Simulation summary

* chromium gallium nitride Cr$_2$GaN [R3m], (11$\bar{2}$0) facet, thickness t = 8.5 Å: PBEsol (remark: doubtful) E$_{vac}$ − E$_F$ 4.25 eV